1. triclinic HfFeF$_6$ (P$\bar{1}$): r²SCAN+U density 4.75 g/cm³, energy above competing phases 15 meV/atom
2. rhombohedral PtU$_3$P$_3$ (R3m): r2SCAN (remark: the crystal is unstable) energy given off in reacting with ice 2.33 eV per molecule
3. TmMg3 (Pm-3m): PBE (remark: 4f moments left out) net magnetic moment 0.0 μB/atom
4. L21 GaZrCo$_2$: r2SCAN volume 14 Å³/atom
5. monoclinic IrAuTeBr$_2$ (P2$_1$/m): r²SCAN+rVV10 formation energy -0.3 eV/atom
6. monoclinic VCrTeBr$_3$ (Pm): HSE06 band gap by HSE06 1.48 eV
7. Ruddlesden-Popper Ba2ZrO4 (I4/mmm): PBE density 5.93 g/cm³, energy above competing phases -10 meV/atom, cohesive energy 6.30 eV/atom
8. FeSb2 (I4/mcm): r2SCAN largest atomic moment 2.84 μB, magnetisation 0.50 T, size of the spin polarisation at Fermi level 26 %, lead of parallel spins over the best other order 64 meV per magnetic atom